DFT results

gaseous RuF2(OH), name: difluoro(hydroxo)ruthenium by ωB97M-V//ωB97X-D3(BJ) → weight of Ru-centered 4d orbitals in the vertical-ionization hole orbital 47 %, weight of O-centered 2p orbitals in the vertical-ionization hole orbital 35 %, weight of F-centered 2p orbitals in the vertical-ionization hole orbital 16 %, rms radius of the orbital vacated by ionization without geometry relaxation 1.4 Å
o-hafnium(IV) oxide [Pca2<sub>1</sub>, orthorhombic], F<sub>O</sub>-F<sub>O</sub> complex, in its lowest form at each charge by DFT-r2SCAN (remark: not checked against measurements) → P<sub>min</sub> (q = 0), lowest principal value of the elastic dipole tensor P<sub>ij</sub> (P > 0 for expansion) -0.9 eV, intermediate principal elastic dipole component, charge 0 (sign convention: positive = expansive) 2.7 eV, maximum eigenvalue of the elastic dipole tensor P<sub>ij</sub> for q = 0 (positive = expansive) 6.9 eV
amorphous In-Ga-Zn oxide (In:Ga:Zn = 1:1:4), O atom (bonded to 3 In and 1 Zn; 2.29 Å from the defect) at interstitial H (charge +1; as a hydroxyl; nearest metals Zn at 2.3 Å, Zn at 2.5 Å, Zn at 2.5 Å, In at 2.6 Å and Ga at 2.7 Å) by DFT-r2SCAN (remark: such values missed their lab check; a learned potential made the glass) → oxygen-17 quadrupolar coupling C_Q -2.32 MHz, asymmetry parameter η of the electric field gradient tensor 0.27
InGaZnO<sub>4</sub> in the amorphous state, Zn atom (bonded to 4 O; 2.49 Å from the defect) at interstitial H (charge -1; as a hydroxyl; nearest metals Zn at 2.3 Å, In at 2.4 Å, Zn at 2.4 Å, Zn at 2.5 Å and Zn at 2.8 Å) by HSE06 on r2SCAN geometries (remark: such values missed their lab check; a learned potential made the glass; it may ionize in a larger cell; metals trap two of the electrons, and in HSE06 such forms are almost never as stable as charge +1; includes a lasting rearrangement of the glass) → nuclear quadrupole coupling constant C_Q of ⁶⁷Zn -21.9 MHz
orthorhombic titanium monosilicide (TiSi) [Pnma, orthorhombic], freestanding 1.3 nm (100) film, 16 atomic layers, both faces Ti-terminated and cut 0.86 Å above the next Si layer by RPBE on rescaled r2SCAN geometries (remark: not checked against measurements) → E − E<sub>bulk</sub> per atom at 0 K 0.308 eV/atom, (E − E<sub>bulk</sub>)/A at 0 K (A the nominal surface area) 2.13 J/m^2
Cu(111) (fcc)/NiAl(110) (CsCl-type) contact, listed from the bottom up, matched at 20:9 surface cells, strained by up to 2%, each crystal's close-packed rows turned from the last one's by 14° by DFT-PBEsol (remark: the same calculation in r2SCAN missed its lab check; an idealized interface) → work of adhesion between lower Cu and upper NiAl 2.93 J/m^2
amorphous In-Ga-Zn oxide (In:Ga:Zn = 5:1:6), O atom (bonded to 3 In and 1 Zn; 3.30 Å from the defect) at interstitial H (charge +1; as a hydroxyl; nearest metals Zn at 2.6 Å, In at 2.7 Å, In at 2.7 Å, In at 2.9 Å and Zn at 2.9 Å) by DFT-r2SCAN (remark: such values missed their lab check; a learned potential made the glass) → oxygen-17 quadrupolar coupling C_Q -2.29 MHz, asymmetry parameter η of the electric field gradient tensor 0.70
silicon (100) surface in the 2×1 reconstruction with one hydrogen atom at each end of every dimer, etch step (*O)(*Si)(*SiH)SiF + HF(g) + H2O(g) → (*O)(*SiH)SiF2 + *SiH + H2O(g) (HF breaking the Si-Si back bond, with H2O as the proton's relay; O inserted in one of its back bonds), 1.18 nm² cell by HSE06-D3(BJ)//r2SCAN+rVV10 (remark: its k-points omit Γ, so the gap may be too wide) → calculated thin-slab energy gap before the reaction step, taking surface states into account 2.28 eV, slab HOMO energy vs. vacuum before the reaction step -5.82 eV, vacuum-aligned LUMO level of the starting slab -3.54 eV, calculated E<sub>g</sub> (thin slab with surface states, after the step, any gaseous product desorbed) 2.32 eV, highest occupied eigenvalue of the reacted slab, referenced to the vacuum level, with no gas-phase products present -5.91 eV, bottom of the slab's unoccupied states relative to vacuum at the end of the step, with any evolved gas removed -3.59 eV
Cl at the Σ5 (310)[001] symmetric tilt grain boundary in fcc Ir, one solute atom per 0.94 nm² by DFT-r2SCAN (remark: only its sign was checked against measurements) → change in Griffith work of interfacial separation per solute atom (Rice-Wang, negative if embrittling), solute kept at the site where cleavage finds it -4.02 eV, change in work of separation per area, solute retained at the site exposed by cleavage -0.69 J/m^2
amorphous In-Ga-Zn oxide (In:Ga:Zn = 4:2:3), O atom (bonded to 2 In and 1 Ga at 1.84 to 2.09 Å), defect-free, quenched sample 1 by r2SCAN with semicore states (remark: such values missed their lab check; a learned potential made the glass) → oxygen-17 quadrupolar coupling C_Q 4.21 MHz
reaction LaFCl<sub>2</sub>(g) + e⁻ → LaFCl⁺(g) + Cl⁻(g) + e⁻ by CCSD(T)//ωB97X-D3(BJ) (remark: not checked against measurements) → thermodynamic threshold (T = 0 K) 7.55 eV
tantalum substituted on the Al sublattice at the symmetric (101)[010] tilt grain boundary in θ-CuAl<sub>2</sub>, 4.34 solute atoms per nm² by PBEsol + Landauer transport (remark: the same calculation in r2SCAN missed its lab check on pure metals' clean boundaries; a lower structure of the clean boundary exists; may not be converged) → RA_doped − RA_clean 0.679 fΩ m², resistance–area product (RA) 1.32 fΩ m², ⟨R⟩, average electron reflection probability 57.1 %, Landauer–Büttiker conductance per unit area 0.4338 ×10¹⁵ S/m²
monoclinic vanadium(IV) chloride (VCl<sub>4</sub>) [P2<sub>1</sub>/c, monoclinic] by rev-vdW-DF2 (remark: not checked against measurements; open d shells are described poorly without a U) → ΔH<sub>f</sub>(298 K) from V(s) and Cl<sub>2</sub>(g, 1 bar), harmonic approximation -1.278 eV/atom
bare Rh(111) slab, surface Rh atom (bonded to H and 9 Rh, and to Al of the adsorbate; 0.1 Å above the adsorbate-free surface's top heavy atom) beside reacted AlHMe2 (split into C2H6Al (on Rh) and H (on Rh)), coverage 1.01 per nm² by r2SCAN+rVV10 (remark: other products may be lower) → rhodium–hydrogen bond length 1.79 Å, shortest Rh–Rh bond length 2.68 Å, longest Rh–Rh bond 2.76 Å, Rh–Al bond length to the adsorbate 2.43 Å
4H-SiC (P63mc) with a substitutional Bi concentration of 1.0×10²¹/cm³ (2.08% of Si lattice sites), periodic array of neutral dopants, site beside 4 C (quasi-cubic), at the undoped r2SCAN lattice, site symmetry 3m, no spin-orbit coupling by HSE06 on r2SCAN geometries (remark: not checked against measurements; another form is close in energy, and other methods may prefer it) → shift ΔE of the lowest CBM-derived majority-spin level upon doping -0.768 eV, spectral weight of the lowest-energy component of the split conduction band edge E<sub>c</sub> for majority-spin electrons 10 %, doping-induced shift of the second-lowest sublevel of the split conduction band edge (majority spin) -0.071 eV, spectral weight of the second-lowest level into which the conduction band edge splits (majority spin) 64 %, shift on doping of the third-lowest level into which the conduction band edge splits (majority spin) 0.039 eV, spectral weight of the third-lowest level into which the conduction band edge splits (majority spin) 18 %
the gas-phase reaction Rh(allyl)3 + NH3 → Rh(allyl)2(NH2) + propene by CCSD(T)//PBE0-D3(BJ) (remark: not checked against measurements; the barrier from the reactants' complex may be much higher) → enthalpy of activation at 298 K (one step, relative to separated reactants) 148.8 kJ/mol
a-SiO<sub>2</sub> (4.1 OH/nm²), (cyclopentadienyl)indium adsorbed, 1.45 nm² cell, gas at 10 Pa by transition-state theory on r2SCAN+rVV10 (remark: not checked against measurements; one patch of a glass that a learned potential made; the reference surface relaxed to a lower form; the slab has a lower form) → base-10 logarithm of the equilibrium fractional coverage of the intact adsorbate at 250 °C, without reactions -4.6
gas-phase dissociation NbMe → Nb + CH3 by B2GP-PLYP-D3(BJ)//ωB97X-D3(BJ) (remark: not checked against measurements) → bond strength (BDE, 0 K) 2.55 eV
gaseous SiFClBr, name: bromochlorofluorosilyl radical by CCSD(T)//ωB97X-D3(BJ) (remark: not checked against measurements) → first vertical ionization energy 9.29 eV, vertical electron affinity 1.92 eV, adiabatic electron affinity 2.89 eV, vertical electron detachment energy of the anion 3.73 eV
an N dangling bond (backed by two Si) near the interface of Si3N4 on Si(001), 3.0 Å into the amorphous Si3N4 from interface 1, total charge 0, reaction: N• + H2 → N-H + H by HISS (remark: one path at one site in one model; the released atom ends up bonded, not free; an end point may not be fully relaxed; not checked against measurements) → ΔE(∞), reactants and products each at infinite separation -0.27 eV
β-gallium sesquioxide [C2/m, monoclinic], Mn<sub>Ga</sub> defect, charge 0, spin 2, on the Ga site with 6 O at a mean 2.00 Å, about C1 symmetry, nucleus: O with 2 Ga at 1.81 to 1.90 Å and 1 Mn at 2.07 Å, 2.07 Å from the atom with the most spin by DD-PBE0 on HSE06 geometries (remark: the sign means little, as η is near 1) → ¹⁷O nuclear quadrupole coupling e²Qq/h -4.43 MHz
bare Cu(111), band of the Cu-S stretch of S bonded to C and two Cu (mixed with the skeletal bend at S bonded to C and two Cu; skeletal bend at CH2 bonded to C and S; one mode per cell) at the reacting site after the step EtSH → SEt* + H* (EtSH dissociates at a bond to H), 0.9 nm² cell by r2SCAN+rVV10 (remark: the product may have lower forms) → mean length of the bonds involved in the stretch 2.242 Å, Cartesian interatomic force constant along the bond 5.3 eV/Å², weight of the assigned motion in the band 28 %
the second intermediate in the aqueous cleavage of the Si-N bond of Si(NHSiH3)2(OH)-NHSiH3 (a cluster model of silicon nitride) by H2PO4⁻, 3 further explicit waters, etchant at 1 mol/L, associative path; at this point: adduct by B3LYP-D4/C-PCM → Si–N(leaving group) distance 2.075 Å
a-MoO<sub>3</sub> with 4.1 OH/nm² (Mo native oxide model), MoO2Cl2 adsorbed on a full inhibitor layer of (dimethylamino)trimethylsilane (bound by SiMe3(NMe2) + H* → SiC3H9* + C2H7N; 2.7 per nm²), less one molecule per cell,, 1.46 nm² cell by r2SCAN+rVV10 (remark: one patch of a glass that a learned potential made) → nearest-neighbor distance from the molecule's Mo to surface O 2.47 Å, precursor Mo height above the top non-hydrogen atom of the undisturbed layer -2.4 Å, adsorbate net charge from Bader analysis -0.02 e
ZrTi2H4 [Fd-3m], r2SCAN structure by r2SCAN with spin–orbit coupling + Boltzmann transport with a constant mean free path (remark: the same calculation in r2SCAN missed its lab check; its Fermi surface is small, so slight doping could change this greatly) → 295 K Hall concentration (unsigned, from the mean Hall coefficient) 0.0649 ×10²² cm⁻³, μ<sub>H</sub>(295 K) per nm of mean free path 3.70 cm2/V·s
In<sub>2</sub>O<sub>3</sub>(111) (bixbyite, hydroxylated, 3.4 bridging OH/nm²), band of the O-H stretch of weakly hydrogen-bonded OH bonded to three In (the higher in wavenumber of 2 such; one mode per cell) at the reacting site after the step O-H* + HfCl4 → O-HfCl3* + HCl, 1.8 nm² cell by rev-vdW-DF2 (remark: such values missed their lab check in r2SCAN+rVV10; noisy force constants; the product may have lower forms) → harmonic frequency 3502 cm^-1
β-trisilicon tetranitride, Rh<sub>Si</sub> defect, net spin 1 μB at charge 0 and 2 μB at charge -1 by DFT-r2SCAN → generalized coordinate change ΔQ, charge states 0/-1 1.54 amu^½ Å, peak atomic displacement for the 0/-1 charge-state pair 0.16 Å
reaction Ti(CH3CH(CH3)O)3(CH3C(CH3)O)* → Ti(CH3CH(CH3)O)3* + CH3C(CH3)O* on Si-terminated C49-TiSi2(021) (axes a < c < b) by optB88-vdW//rev-vdW-DF2 (remark: the same calculation in rev-vdW-DF2 missed its lab check; the barrier may be too low, as DFT didn't follow the whole path) → activation energy from the adsorbed reactant 1.36 eV
Al(N(CH<sub>3</sub>)<sub>2</sub>)Cp* → Al(N(CH<sub>3</sub>)<sub>2</sub>)* + Cp* on Al/Ir-terminated IrAl(110) (* = adsorbed) by RPBE//rev-vdW-DF2 (remark: this method puts whole depositions too far uphill) → reaction energy with each species adsorbed separately -0.21 eV
O-deficient orthorhombic Pca2_1 Hf<sub>0.5</sub>Zr<sub>0.5</sub>O<sub>2</sub> with uncompensated vacancies on 3.12% of the O sites, stress-free, one quasi-random Hf16Zr16O62 cell, uniform polarization reversal through the tetragonal structure by HSE06 on r2SCAN+rVV10 geometries (remark: not checked against measurements) → polarization switching barrier 60.2 meV per formula unit
Mo(110) (clean surface), reaction Hf(NMe2)4 → Hf(NMe2)3* + NMe2* (Hf(NMe2)4 = tetrakis(dimethylamido)hafnium) at a full inhibitor layer of ethanol (bound by EtOH → C2H5O* + ½ H2; 5.9 per nm²), less one molecule per cell,, 1.54 nm² cell by optB88-vdW//r2SCAN+rVV10 (remark: not checked against measurements; the inhibitors move aside, over an unknown barrier; the reference layer relaxed to a lower form) → energy of the transition state with respect to the separated reactants 2.02 eV, activation barrier relative to the adsorbed state 2.86 eV, change in transition-state energy on inhibition, inhibited minus uninhibited, most favourable site on each surface 4.78 eV
an isolated pair of neutral Sc and Co atoms, lowest electronic state found, head-on collision, by centre-of-mass energy by scalar-relativistic MP2 (remark: not checked against measurements; far from CCSD(T), as second order isn't enough) → distance of closest approach r<sub>0</sub> at E = 1 eV 1.301 Å, distance of closest approach r<sub>0</sub> at E = 3 eV 1.274 Å, distance of closest approach r<sub>0</sub> at E = 10 eV 1.202 Å, distance of closest approach r<sub>0</sub> at E = 30 eV 1.078 Å